non-crystalline In-Zn oxide of metal composition In:Zn = 1:2, In atom (bonded to 6 O; 2.72 Å from the defect) at interstitial H (charge +1; as a hydroxyl; nearest metals Zn at 2.5 Å, Zn at 2.5 Å, In at 2.7 Å, In at 2.9 Å and Zn at 3.1 Å) / r2SCAN (remark: such values missed their lab check, which had only other elements; a learned potential made the glass; includes a lasting rearrangement of the glass) / ¹¹⁵In quadrupolar coupling constant C_Q -172 MHz / asymmetry parameter of the nuclear quadrupole interaction 0.23
hexagonal Ru (space group P63/mmc, #194), gold impurity atom on the (0001) facet, unreconstructed, with the A step (close-packed, with a square microfacet), on the vicinal (01-19) surface with terraces 10.5 Å wide on average, between A and B steps in turn, one Au per 8.1 Å of step, with Au in place of a top-layer Ru atom in the terrace's middle / PBEsol (remark: converged only to about 0.04 eV) / WF shift vs. the pristine surface 0.02 eV